First-principles data

With DFT-r2SCAN, we obtain for N on O's site next to W on In's site in bixbyite In2O3 (Ia-3) (charge +2, C1 symmetry, local vibrational mode: the 4th highest of 6, in a phonon gap) a fraction of the mode's kinetic energy localized on the defect's N atom of 0.15, a modal KE fraction (O neighbour, 2.65 Å from defect N) of 0.15, a modal KE fraction (O neighbour, 2.73 Å from defect N) of 0.08, a mode KE fraction on one nearby O of 0.07, a mode KE fraction on one W (1.80 Å from defect N) of 0.07 and a modal KE fraction (O neighbour, 2.87 Å from defect N) of 0.04.
Calculations on a C–H defect pair (C_As–H_i) in B3 aluminum arsenide (charge -2, C2v symmetry, local vibrational mode: the 14th highest of 14, mostly of atoms other than the defect's H and C, in a phonon gap) with DFT-r2SCAN yield a fraction of the mode's kinetic energy on an Al atom 1.79 Å from the defect's H (larger fraction of 2 such atoms) of 0.19, a kinetic energy distribution (KED) fraction for the more weakly contributing of 2 Al atoms located 1.79 Å from the defect H of 0.18, a fraction of the mode's kinetic energy on an Al atom 1.98 Å from the defect's C (larger fraction of 2 such atoms) of 0.07, a fraction of the mode's kinetic energy localized on the defect's C atom of 0.06 and a kinetic energy distribution (KED) fraction for the more weakly contributing of 2 Al atoms located 1.98 Å from the defect C of 0.03.
Calculations on a vanadium-for-Si substitution adjacent to a native C interstitial in 4H-silicon carbide (4H polytype, charge +3, Cs symmetry, local vibrational mode: the 2nd highest of 4) with DFT-r2SCAN (remark: may lie within the host's longitudinal optical band) yield a fractional contribution to the mode's kinetic energy from one C neighbor 1.41 Å from the defect C (top contributor of 2 such neighbors) of 0.52, a kinetic energy distribution (KED) fraction of the mode for C at 1.41 Å from the defect C (lower-share atom of 2) of 0.27 and a fraction of the mode's kinetic energy localized on the defect's C atom of 0.10.
With DFT-r2SCAN, we obtain for a C–N defect pair (C_Ge–N_Ge) in α-germanium (at the measured lattice, charge -3, C1 symmetry, local vibrational mode: the 4th highest of 5) a fraction of the mode's kinetic energy localized on the defect's C atom of 0.81, a fraction of the mode's kinetic energy localized on the defect's N atom of 0.14, a mode KE fraction on one Ge (2.13 Å from defect C) of 0.02 and an angle between ⟨111⟩ and the displacement of the defect C atom of 11 deg.